| Compound | System | Method | Remark | B–O separation at the saddle point for the bond that forms [Å] | d_TS(B–H) of the bond cleaved in the reaction [Å] | TS imaginary frequency (lower bound) [cm-1] |
|---|---|---|---|---|---|---|
| non-crystalline Al₂O₃ with 7.2 surface OH groups per square nanometer | reaction B2H6 → B2H6* (in which its B-H bond parts), supercell area of 1.11 nm² | r2SCAN+rVV10 | one patch of a glass that a learned potential made; the slab has a lower form | 1.98 | 1.57 | 290 |